Calculated properties

Calculations on the gas-phase oxidative addition RhCp(CO) + HBr → RhHCpBr(CO) with ωB97X-D3(BJ) yield a Hirshfeld charge on the Rh in the first reactant of 0.22 e, a Br-H distance (reacting bond in the second reactant) of 1.42 Å, a Br-H Mayer bond order (reacting bond in the second reactant) of 0.99 and a Hirshfeld charge on the Br in the second reactant of -0.10 e.